At the HISS level, Ti3Si5C8 (P3m1) shows a calculated widest gap near the Fermi level of 1.732 eV and a calculated gap between filled and empty levels of 1.732 eV.